{"compound": "wurtzite AlN", "space_group": "P63mc", "system": "interstitial C, net spin 1 μB at charge +1 and 2 μB at charge 0", "method": "DFT (r2SCAN)", "remark": "the spin is unsure; from an extrapolated curve; such barriers missed their lab check, and real ones can be far lower", "classical thermal barrier for hole capture from the 1D configuration-coordinate model, starting charge state 0 [eV]": 0.39}